First-principles data

Task: estimate the RPBE on r²SCAN geometries result for Pt substituting for Ru in amorphous Ru72B28 (mean of the per-site values) (remark: the same calculation in r2SCAN missed its lab check; a learned potential made the glass; some hops differ from the host atom's; sites were chosen for an easy hop of the host's atom).
Answer: ΔE_a vs Ru self-diffusion, vacancy hop (barrier difference − binding) -0.48 eV

Q: What does r2SCAN give for P substituting for Ru in amorphous Ru80P20 (mean of the per-site values) (remark: this method missed its lab check; a learned potential made the glass; some hops differ from the host atom's; sites were chosen for an easy hop of the host's atom)?
A: The ΔE_a vs Ru self-diffusion, vacancy hop (barrier difference − binding) is -0.22 eV.

Task: estimate the PBEsol on r²SCAN geometries result for B substituting for Ru in amorphous Ru50Zr50 (mean of the per-site values) (remark: the same calculation in r2SCAN missed its lab check; a learned potential made the glass; only 1 site gave a value; sites were chosen for an easy hop of the host's atom).
Answer: ΔE_a vs Ru self-diffusion, vacancy hop (barrier difference − binding) 0.49 eV